DFT results

formula & symmetry & case & theory & remark & ΔE$_f$ [eV] \\
\hline
K$_2$TaNbO$_6$ & #225 & neutral native K interstitial, 30-atom cell, μ$_i$ = μ$_i$(pure element) & DFT (PBE) & - & 5.3 \\
ordered Sn$_{0.2}$Si$_{0.8}$C & #156 & neutral C-site vacancy (site 2 of 5), 40-atom cell, μ$_i$ = μ$_i$(pure element) & PET-OMat-S (machine-learned potential) & - & 3.4 \\
ScCuSi & #157 & neutral Cu-on-Sc antisite defect, 27-atom cell, μ$_i$ = μ$_i$(pure element) & DFT (LDA) & doubtful: it includes the strain energy of another functional's geometry & 2.9 \\
Zr$_4$Al$_2$CN & #164 & neutral native Al interstitial, 32-atom cell, μ$_i$ = μ$_i$(pure element) & DFT (LDA) & doubtful: it includes the strain energy of another functional's geometry & -0.7 \\
MoVS$_4$ & #164 & neutral S-site vacancy (site 4 of 4), 48-atom cell, μ$_i$ = μ$_i$(pure element) & PBE+D3(BJ) & - & 3.3 \\
MgCdZn3Se5 & Imm2 & neutral Cd-on-Zn antisite (site 2 of 3), 30-atom cell, from the pure elements & DFT (r2SCAN) & - & 0.2 \\
Pt$_{10}$GaAlP$_2$ & #47 & neutral P-site vacancy, 28-atom cell, μ$_i$ = μ$_i$(pure element) & SevenNet-0 (machine-learned potential) & - & 2.2 \\
Remeika phase La$_3$Co$_4$Sn$_{13}$ & - & neutral Sn-on-Co antisite defect, 40-atom cell, μ$_i$ = μ$_i$(pure element) & PET-OMat-S (machine-learned potential) & - & 2.3 \\